DFT results

| Compound | Space group | Case | Functional | max. principal optical refractive index extrapolated to zero photon energy | Wemple–DiDomenico oscillator energy [eV] |
|---|---|---|---|---|---|
| AgZn2AlTe4 | I-42m | - | r2SCAN+rVV10 with the gap of HSE06, with independent particles | 2.74 | 4.9 |
| CuMg2InSe4 | Pmn21 | gap: HSE06 | r2SCAN with the gap of HSE06, with independent particles | 2.40 | 4.9 |